| Formula | Space group | Method | Result |
|---|---|---|---|
| Cu2PdGa | P4/mmm | DFT-r2SCAN | nearest-neighbour spacing d(Cu–Cu) 2.61 Å; nearest-neighbour Pd–Ga distance 2.61 Å |
| monoclinic LaPbLiSe3 | No. 11 | r2SCAN+rVV10 | nearest-neighbour Li–Se distance 2.53 Å; nearest-neighbour Pb–Se distance 2.95 Å; nearest-neighbour La–Se distance 3.05 Å |
| cubic AlRuNiHf | No. 216 | DFT-r2SCAN | nearest-neighbour Hf–Ni distance 2.67 Å; nearest-neighbour Hf–Ru distance 2.67 Å; nearest-neighbour Ni–Al distance 2.67 Å |
| La6Sb3Te2Se | C2/m | r2SCAN+rVV10 | nearest-neighbour La–Se distance 3.15 Å; nearest-neighbour La–Sb distance 3.18 Å; nearest-neighbour La–Te distance 3.25 Å |